First-principles data

At the PBEsol level, CdAu2SiSe3Te [No. 8] shows an elastic Debye temperature of 159.1 K. According to MACE-MPA-0 (machine-learned potential), InGa2B2P5 [No. 8] has an elastic Debye temperature of 401.9 K. At the HISS level, beta-RbSiH3 shows an elastic Debye temperature of 225.2 K. According to HISS, InAlLi2Se4 [No. 82] has an elastic Debye temperature of 245.4 K. According to PBEsol, ZnLiPO4 [No. 82] has an elastic Debye temperature of 423.1 K. According to PET-OMAD-S+D3(BJ) (machine-learned potential), AlGa2NP2 [No. 44] has an elastic Debye temperature of 488.4 K. According to PET-OMAD-S (machine-learned potential), Ge4Te3Se [No. 160] has an elastic Debye temperature of 225.8 K. According to r2SCAN, PdV4 [No. 69] has an elastic Debye temperature of 361.9 K. At the PBEsol level, AuMoHf2 [No. 123] shows an elastic Debye temperature of 246.4 K. At the PBEsol level, GaSc2P [No. 63] shows an elastic Debye temperature of 433.9 K. According to PBEsol, Ge5C3 [No. 121] has an elastic Debye temperature of 580.6 K. According to r2SCAN, PtW5 [No. 65] has an elastic Debye temperature of 286.5 K.